Calculated properties

* monoclinic NbTaNa2O4 in Pm: r2SCAN modulus of rigidity 92 GPa, E-modulus 226 GPa